Computed values

r2SCAN+rVV10 run on monoclinic Br2 Cl1 Cr1 (C2/m), two-dimensional (2D) nanosheet, number of layers: 1 finished: ⟨dNN⟩ = 2.426 Å, thickness excluding van der Waals radii = 2.883 Å, unit-cell parameter a = 6.287 Å, lattice constant b = 10.63 Å
DFT-r2SCAN run on tetragonal Al1 Ru2 Sc3 (110) surface (P4/mmm), 6.9 Å thin film finished: ⟨dNN⟩ = 2.720 Å, geometric slab thickness excluding atomic radii = 4.713 Å, minimum nearest-neighbour distance = 2.602 Å
DFT-HSE06 run on tetragonal Cl5 Cs2 Mo1 O1 (100) surface (I4mm), 7.2 Å thin film finished: ⟨dNN⟩ = 2.475 Å, geometric slab thickness excluding atomic radii = 6.721 Å, minimum nearest-neighbour distance = 1.662 Å
HSE06+D3 run on AsNbO4 (P-1), sheet, 1 layer finished: ⟨dNN⟩ = 1.808 Å, thickness excluding van der Waals radii = 4.136 Å, unit-cell parameter a = 6.412 Å, lattice constant b = 7.901 Å
DFT-PBEsol run on Ge1 Mg1 Ta1, (001) surface slab, film thickness ~14 Å, plane indexed on the ordered lattice, Cd replacing the outermost Mg atoms finished: ⟨dNN⟩ = 2.759 Å, thickness excluding van der Waals radii = 11.53 Å, first-neighbor distance from a substitutional site to the film's host atoms = 2.817 Å
DFT-r2SCAN run on orthorhombic K1 Pt1 Rb1 Te2 (100) surface (Imm2), 6.0 Å thin film finished: ⟨dNN⟩ = 2.940 Å, geometric slab thickness excluding atomic radii = 4.624 Å, minimum nearest-neighbour distance = 2.530 Å
DFT-PBEsol run on tetragonal Cu1 O1 S1 Sc1 (101) surface (P4/nmm), 6.6 Å thin film finished: ⟨dNN⟩ = 2.074 Å, geometric slab thickness excluding atomic radii = 5.930 Å, minimum nearest-neighbour distance = 1.955 Å
DFT-HSE06 run on monoclinic Bi1 N1 Sr2 Zn1 (010) surface (P21/m), 8.4 Å thin film finished: ⟨dNN⟩ = 2.253 Å, geometric slab thickness excluding atomic radii = 6.719 Å, minimum nearest-neighbour distance = 1.819 Å
r2SCAN+D3(BJ) run on Bi3Sb3S4Te5 (P1), sheet, 2 layers finished: ⟨dNN⟩ = 2.817 Å, thickness excluding van der Waals radii = 17.28 Å, average interlayer distance d = 10.03 Å
DFT-r2SCAN run on Nb2WMo3 (Cmmm), (010) surface, 6.7 Å film finished: ⟨dNN⟩ = 2.713 Å, geometric slab thickness excluding atomic radii = 4.556 Å, minimum nearest-neighbour distance = 2.657 Å
DFT-PBEsol run on HfAuCuIn, (110) film, about 9 Å thick, with Ni for the outermost Cu finished: ⟨dNN⟩ = 2.700 Å, thickness excluding van der Waals radii = 7.278 Å, first-neighbor distance from a substitutional site to the film's host atoms = 2.593 Å
DFT-PBEsol run on YbRu2Si2, (100) film, about 8 Å thick, with Fe for the outermost Ru finished: ⟨dNN⟩ = 2.429 Å, thickness excluding van der Waals radii = 6.214 Å, first-neighbor distance from a substitutional site to the film's host atoms = 2.280 Å
DFT-r2SCAN run on trigonal Co2 La6 Pd1 (11-20) surface (P-31m), 13.9 Å thin film finished: ⟨dNN⟩ = 2.650 Å, geometric slab thickness excluding atomic radii = 12.42 Å, minimum nearest-neighbour distance = 2.270 Å
DFT-HSE06 run on HfO2 (P42/nmc), (101) surface, 8.8 Å film finished: ⟨dNN⟩ = 2.068 Å, geometric slab thickness excluding atomic radii = 7.479 Å, minimum nearest-neighbour distance = 2.035 Å
r2SCAN+rVV10 run on monoclinic Bi1 Sb1 Sn1 Te4 (P2/m), two-dimensional (2D) nanosheet, 2 layers thick finished: ⟨dNN⟩ = 3.054 Å, thickness excluding van der Waals radii = 25.25 Å, average interlayer distance d = 14.10 Å
DFT-PBEsol run on cubic Hg1 Tm1 (110) surface (Pm-3m), 5.2 Å thin film finished: ⟨dNN⟩ = 3.082 Å, geometric slab thickness excluding atomic radii = 2.544 Å, minimum nearest-neighbour distance = 3.082 Å